Hf₂ZrC₃ (space group P3̄m1, #164) was studied in r2SCAN, where its resistivity ρ at 300 K equals 14.5 μΩ-cm.
ScTi₄N₅ (space group I4/m, #87) was studied in PBEsol, where its resistivity ρ at 300 K equals 17.8 μΩ-cm.
Tb₂PtAl₄Si₂ (space group I4/mmm, #139) was studied in PBEsol, where its resistivity ρ at 300 K equals 23.6 μΩ-cm.
Sc₃SiSe₂ (space group C2/c, #15) was studied in PBEsol, where its resistivity ρ at 300 K equals 19.8 μΩ-cm.
V₂Ru₂Ge (space group I4/mmm, #139) was studied in r2SCAN, where its resistivity ρ at 300 K equals 34.0 μΩ-cm.
Within r2SCAN, Nb₂InC MAX phase (space group P6₃/mmc, #194) is found to have a resistivity ρ at 300 K of 24.2 μΩ-cm.
Within r2SCAN, Rh₂In₂Sn (space group P3̄m1, #164) is found to have a resistivity ρ at 300 K of 11.1 μΩ-cm.
Na2ZrN2 (space group P-3m1) was studied in r2SCAN, where its resistivity ρ at 300 K equals 30.6 μΩ-cm.